1. CaSnO3 in Pnma, interstitial Sn, in the growth that favours it most: r2SCAN with HSE06 band edges (remark: further charges may be stable) formation energy with the Fermi level at midgap 3.71 eV
2. vanadium carbide (V₈C₇) in P4₃32, neutral carbon monovacancy (v_{C}), Wyckoff 12d, x = 0.12, y = 0.37, z = 0.88, carbon-rich growth: r²SCAN unrelaxed defect formation energy 1.33 eV, Δμ_tot 0.0 μB
3. intermetallic Ca₄YIn₅(100) slab in P4/mmm, outermost layer 5 In, subsurface Ca₄Y: r²SCAN work function φ 4.0 eV
4. AgAl₀.₈₇₅Ga₀.₁₂₅Se₂ in I4̄2d, randomly substituted solid solution: HSE06 calculated Eg 2.2 eV
5. strontium zinc sulfide (Sr₂ZnS₃) in Pnma, hydrogen at an interstitial site (Hᵢ), Δμ at the growth limit of lowest defect ΔHf: r2SCAN with HSE06 band edges defect formation energy at the valence band maximum (q = +1) -0.04 eV, defect formation energy at the valence band maximum (q = -1) 3.73 eV
6. intermetallic TiCuBi in Pmma: r2SCAN+rVV10 total magnetic moment per atom 0.2 Bohr magnetons per atom
7. 4H-SnS₂ in P6₃mc, tin monovacancy (V_{Sn}): r2SCAN+rVV10 with HSE06 band edges (4+/2+) defect level above the top of the valence band 0.62 eV, (4+/2+) defect level below the bottom of the conduction band 1.53 eV, (2+/1+) defect level above the top of the valence band 0.94 eV, (2+/1+) defect level below the bottom of the conduction band 1.21 eV, (1+/0) defect level above the top of the valence band 0.98 eV, (1+/0) defect level below the bottom of the conduction band 1.17 eV
8. K2Sn2O3 in I213, (100) surface, ending in O over Sn4O2, from the bulk band edges: HSE06 (remark: The ionisation energy lies outside the usual range, so it may be wrong) valence band maximum below the vacuum level 3.5 eV
9. Zn₂GeAs₃(010) slab in Cc, outermost layer half a plane of Zn₂As₂, subsurface ZnGeAs₂: r²SCAN E_surf 0.8 J/m2
10. tetragonal LaVO₄ in I4₁/amd, silicon substitutional on vanadium (Si_{V}): r2SCAN with HSE06 band edges (remark: further charges may be stable) unpaired electron number in the q = 0 state 1, unpaired electron number in the q = -1 state 0.00
11. KSb in P21/c, Sb vacancy, site 4e at 0.32 0.6 0.29: r2SCAN+rVV10 with HSE06 band edges (remark: further charges may be stable) ZPL (h⁺ capture at q = -1) 0.74 eV, relaxation energy for hole capture in charge state -1 0.19 eV, average phonon energy for hole capture in charge state -1 11 meV, lower bound on the electron–phonon coupling strength (Huang–Rhys S) for hole capture at defect charge -1 17.8, classical hole capture barrier from the configuration coordinate diagram (initial charge -1) 0.39 eV, photoluminescence peak energy for radiative recombination of a valence-band hole with the defect in charge state -1 0.55 eV
12. mercury cadmium sulfide (HgCd₂S₃) in Cmc2₁, (100) surface plane, outermost layer CdS, subsurface CdS, from the bulk band edges: HSE06 valence band maximum below the vacuum level 6.5 eV